Simulation summary

Within LAK on r²SCAN geometries, an In atom (with a share of the trapped electrons; neighbours O at 2.12, 2.15, 2.21 and 2.33 Å; nearest metal Ga at 2.63 Å; 1.85 Å from the defect) at an O vacancy (charge 0; the missing O was bonded to 1 In and 2 Ga; nearest metals Ga at 1.4 Å, In at 1.9 Å, Ga at 2.2 Å, In at 3.6 Å and Ga at 3.7 Å) in a-InGaO (In:Ga = 1:1) (remark: such values missed their lab check, which had only other elements; a learned potential made the glass; the sign means little, as η is near 1) is found to have a quadrupole coupling C_Q of ¹¹⁵In of -306 MHz and a field-gradient asymmetry η of 0.98.

Within DD-r²SCAN, the As_Si–Cl_C complex in 4H-SiC in #186 (Si on h and C on k, m = 0 μB at charge +2, m = 1 μB at charge +1, q = +1 in a metastable configuration) (remark: such values missed their lab check) is found to have a vertical emission energy if radiative (electron capture at charge +2) of 0.53 eV, a vertical photoionization energy (electron release from charge +1) of 1.78 eV, a vertical emission energy if radiative (hole capture at charge +1) of 1.72 eV and a vertical photoionization energy (hole release from charge +2) of 2.97 eV.

Within RPBE ΔSCF on r²SCAN+rVV10 geometries, a C atom (bonded to 3 H and Al) of intact adsorbed AlMeCl2 on bare Cu(111) (coverage 1.14 per nm²) (remark: not checked against measurements) is found to have a core-level C 1s binding-energy shift (relative to C bonded to 3 H and Al in gaseous AlMeCl2, after adding the adsorbate-free surface's work function) of -2.61 eV.

Within DD-r²SCAN, S_O in HfZrO₄ in #7 (O site, CN = 2 Hf + 1 Zr, ⟨d⟩ = 2.11 Å, M = 1 μB (q = +3) and 0 μB (q = +2), metastable geometry for q = +2) (remark: one charge is never the lowest (negative U); the carrier changes its orbital on the way; the host also self-traps holes; such barriers missed their lab check, and real ones can be far lower) is found to have a Marcus capture barrier (hole capture at charge +2) of 0.01 eV.

Within RPBE//rev-vdW-DF2, the reaction CH3OH* → CH2OH* + H* on Rh(111) precovered with 11.9 F per nm² (1.01 nm² cell) (remark: the barrier may be too high, as the path starts above the reactants' lowest state; only an estimate, as no saddle converged; it binds differently on the clean surface) is found to have an energy of the transition state less that on the clean surface, both relative to the gas of 0.61 eV.

An In atom (bonded to 5 O; to 6 O without the defect; 2.21 Å from the defect) at an O vacancy (charge +2; the missing O was bonded to 3 In; nearest metals In at 2.2 Å, In at 2.5 Å, In at 3.1 Å, Ga at 3.5 Å and In at 3.5 Å) in a-InGaZnO (In:Ga:Zn = 3:1:1) was studied in r²SCAN (remark: not checked against measurements; a learned potential made the glass; without the cell's charged background, about 0.2 eV higher per unit of positive charge; with the core hole its sign may differ), where its initial-state In 1s binding-energy shift (relative to its element's mean in the defect-free film) equals 1.01 eV and its initial-state In 1s binding-energy shift (relative to the same atom without the defect) equals 0.69 eV.

Zn_Al in Al₄Sb₃As in #215 (chemically ordered alloy, elemental reservoirs (Δμi = 0 for all species)) was studied in rev-vdW-DF2 with HSE06 band edges (remark: not checked against measurements), where its formation energy with Fermi level in mid gap equals 0.51 eV and its most stable charge with Fermi level in mid gap equals -1 e.

Within optB88-vdW//rev-vdW-DF2, the dissociation of adsorbed Co(CO)₃(NO) into adsorbed Co(CO)₃ and NO on Si-terminated CoSi₂(111) with 5.4 preadsorbed N atoms per nm² (surface cell area 1.12 nm²) (remark: the same calculation in rev-vdW-DF2 missed its lab check on clean surfaces' barriers; the layer has a lower arrangement that the search missed; the barrier may be too high, as the path starts above the reactants' lowest state; the saddle has no imaginary mode on a rigid slab; the surface itself rearranges; the layer rearranges into a higher form than its reference, and a lower one may exist; may include a further rebuilding of the surface; the layer is metastable; the clean surface's value is doubtful; it binds differently on the clean surface) is found to have an energy of the transition state less that on the clean surface, both relative to the gas of -1.08 eV.

Within ωB97M-V/SMD//B3LYP-D4, the cleavage of the Sn–O bond by aqueous H₂PO₄⁻ in the Sn(OH)₃-OSn(OH)₃ cluster model of SnO₂ (3 additional explicit water molecules, 1 M etchant, pathway in which the metal first binds the incoming group) (remark: this method missed its lab check; rough, as its top isn't a saddle; the metal has fewer neighbors than in many solids, so may react far more easily than its film; the metal may hold too few waters; ωB97M-V's barriers on metals are below measured ones; forms with a further bridge, which can be much lower, were left out) is found to have a log10 of the Eyring rate per bond in s⁻¹ (25 °C, 1 mol/L of etchant) of 5.2.

Within r²SCAN+rVV10, the reaction Hf-O + NH3 → Hf-NH2 + H-O of one molecule with one Hf-O bond in amorphous-phase Hf₂Si₂O₅N₂ (bare site, one Hf–O bond (2.02 Å, Hf–O–Hf angle 104°) chosen for a low-lying TS, with 6 O around the Hf to be attacked and 2 Hf around the leaving O) (remark: a learned potential made the glass) is found to have a Bader charge of the attacked Hf of 2.64 e and a Bader charge of the leaving O of -1.22 e.

A Ga atom (bonded to 4 O; to 5 O without the defect; 3.21 Å from the defect) at interstitial H (charge -1; as H on metal; nearest metals Ga at 1.7 Å, In at 1.9 Å, Ga at 3.1 Å, Ga at 3.2 Å and In at 3.2 Å) in a-InGaO (In:Ga = 1:2) was studied in HSE06 on r²SCAN geometries (remark: such values missed their lab check; a learned potential made the glass; usually not the lowest form at this charge; includes a lasting rearrangement of the glass), where its quadrupole coupling C_Q of ⁷¹Ga equals -13.6 MHz.

SiF₂I₂* → SiF₂I* + I* on the Si-terminated (10-11) surface of hexagonal MoSi₂ was studied in r²SCAN+rVV10//rev-vdW-DF2 (remark: the same calculation in rev-vdW-DF2 missed its lab check), where its activation barrier from the adsorbed reactant equals 0.41 eV and its energy of the transition state relative to the gas-phase reactant equals -0.15 eV.

Within r²SCAN+rVV10, the reaction Si-O + H2S → Si-SH + H-O of one molecule with one Si-O bond in low-k organosilicate glass (SiCOH) with a 1:3 CH3:Si ratio (Si₃₀C₁₀O₅₅H₃₀ supercell) (for a single site chosen for its low-energy product, bond length 1.63 Å, the Si under attack bound to 3 O and 1 C and the departing O to 2 Si at 151° to that bond) (remark: this method missed its lab check on reaction energies; the glass is a bond-switching model) is found to have a reaction energy (from the free gas and the empty glass, negative if favourable) of -0.02 eV.

the reaction of CrO₂Cl₂ with SiHCl₃ to form CrO₂(SiCl₃)Cl and HCl in the gas phase was studied in CCSD(T)//ωB97X-D3(BJ) (remark: not checked against measurements; a species has a lower, rearranged form), where its reaction enthalpy at 298 K equals 38.2 kJ/mol.

a one-layer AgLaP₂Se₆ sheet adopting the CuInP₂S₆ structure (uniform switching path, fixed lattice constants) was studied in r²SCAN+rVV10 (remark: not checked against measurements), where its switching barrier equals 110.17 meV per 10-atom cell.

Within optB86b-vdW on r²SCAN geometries, vacancy-mediated migration of Sn in TaSi₂ in #180 (on the Si sublattice, in a pair with one Si vacancy) (remark: not checked against measurements; activation energies built on it missed their lab check) is found to have a migration barrier (along [1-10]) of 0.93 eV, a upper bound on the migration barrier (in all three dimensions) of 1.12 eV and a top of the highest hop in which the guest moves (above the lowest guest-vacancy pair) of 0.63 eV.

Al(CH₃)BrCl* → AlBrCl* + CH₃* on D0₂₃ ZrAl₃(110) (Al-terminated) was studied in harmonic transition-state theory on optB88-vdW//rev-vdW-DF2 (remark: the same calculation in rev-vdW-DF2 missed its lab check on barriers), where its log10 of the forward rate constant in s⁻¹ (200 °C) equals 8.5, its log10 of the forward rate constant in s⁻¹ (300 °C) equals 9.2, its log10 of the forward rate constant in s⁻¹ (400 °C) equals 9.6, its log10 of the backward rate constant in s⁻¹ (300 °C, per site at unit coverages) equals 11.4 and its log10 of the reaction probability per collision from the gas (300 °C) equals 0.0.

Within LAK on r²SCAN geometries, an In atom (neighbours O at 2.03, 2.04, 2.11, 2.24 and 2.44 Å; nearest metal In at 3.00 Å; 3.77 Å from the defect) at an O vacancy holding one H (charge 0; as H on metal; the missing O was bonded to 4 In; nearest metals In at 1.8 Å, In at 2.4 Å, In at 2.7 Å, In at 2.7 Å and Zn at 3.4 Å) in a-InZnO (In:Zn = 5:1) (remark: a learned potential made the glass; it may ionize in a larger cell; this form is never the stable one in HSE06) is found to have a net s spin on the atom (in its PAW sphere) of 0.000 electrons, a net p spin on the atom (in its PAW sphere) of 0.004 electrons and a net d spin on the atom (in its PAW sphere) of 0.009 electrons.

Within HSE06 on r²SCAN geometries, an O atom (bonded to 3 Ga; 2.92 Å from the defect) at interstitial H (charge -1; as H on metal; nearest metals Ga at 1.5 Å, Zn at 2.1 Å, Ga at 2.5 Å, Ga at 2.8 Å and Ga at 2.9 Å) in a-GaZnO (Ga:Zn = 5:1) (remark: such values missed their lab check; a learned potential made the glass; usually not the lowest form at this charge) is found to have a quadrupole coupling C_Q of ¹⁷O of 5.32 MHz.

the fragmentation of surface-bound SiH₃N(CH₃)₂ into surface-bound N(CH₃)₂ and SiH₃ on silicon-terminated NbSi₂(10-12) with 13.7 predeposited silicon atoms per square nanometer (surface cell area 1.53 nm²) was studied in r²SCAN+rVV10//rev-vdW-DF2 (remark: the same calculation in rev-vdW-DF2 missed its lab check on clean surfaces' barriers; the layer has a lower arrangement that the search missed; the surface itself rearranges), where its energy of the transition state relative to the gas-phase reactant equals -0.56 eV.

Within rev-vdW-DF2, OH adsorbed on Ir(111) precovered with 6.8 CN per nm² (1.03 nm² cell) (remark: this method missed its lab check on clean surfaces; the layer rearranges into a higher form than its reference, and a lower one may exist; the search may have missed a lower arrangement of the layer) is found to have a formation energy (against H2O(g) and H2(g)) of 0.40 eV and a change in adsorption energy from the clean surface (positive if weaker) of 0.20 eV.

Within PBE0-D3(BJ)/SMD//B3LYP-D4, aqueous Ga-P scission with HCl as the etching species (GaCl₂(H₂O)-PH₂ cluster for GaP) (3 extra explicit H2O, [preassociated etchant] = 1 M, via initial coordination of the entering group to the metal) (remark: this method missed its lab check; the vibrations don't confirm a saddle; includes the metal's uptake of water; the metal may hold too few waters) is found to have a Gibbs energy of the second transition state relative to the separated reactants (Ga-Cl forms, 25 °C) of 15.1 kJ/mol.

a single Pd adatom on β-Si3N4(10-10) with 4.5 NH2 and 4.5 NH per nm² (before reaction with the surface) was studied in HSE06+D3(BJ)//r²SCAN+rVV10 (remark: the same calculation in r2SCAN+rVV10 missed its lab check; may include a change of the surface itself), where its binding energy against the free atom (positive if bound) equals 1.59 eV.

Within r²SCAN+rVV10, a surface O atom (bonded to H and 3 Hf; 3.5 Å below the adsorbate-free surface's top heavy atom) beside reacted HCOOH (split into CHO2 (on Hf) and H (on O)) on a-HfO₂ (6.7 F/nm²) (coverage = 0.84/nm2) (remark: one small patch, and a learned potential made the glass; the surface is metastable, as it has a lower form; other products may be lower) is found to have a bond length O-H of 0.97 Å, a shortest bond length O-Hf of 2.21 Å and a longest bond length O-Hf of 2.33 Å.